Computed values

beta-Si3N4, Al_{Si}-H_{i} associate, charge 0, atom: N with 2 Si at 1.69 Å and 1 Al at 1.80 Å, 1.8 Å from the defect | DFT (r2SCAN) | ground-state partial charge on nitrogen from Bader analysis -2.32 e | N Bader charge variation ΔQ with respect to the perfect lattice -0.01 e